Calculated properties

K2CoZn2O4 in C2/c / PBE+U / magnetic moment 0.00 Bohr magnetons per atom
WMoN2 in P3m1, (0001) biaxial strain, ε = -1.5% / DFT (PBEsol) / V/N 11.3 Å³/atom
SnGeSi2O8 in C2, -2% axial strain in the [100] direction / SevenNet-l3i5 (machine-learned potential) / V/N 16.0 Å³/atom
RuNi in Cmmm / DFT (PBE) / V/N 12.7 Å³/atom